Calculations on a neutral N interstitial defect in Cu3Au-type PdAu3 (32-atom cell) with RPBE yield a D(E) averaged from about 0.4 eV below to about 0.4 eV above E_F of 0.334 states/eV per atom.

With optB88-vdW, we obtain for Ti5CP4 (C2/m, No. 12) a D(E) averaged from about 0.4 eV below to about 0.4 eV above E_F of 0.569 states/eV per atom.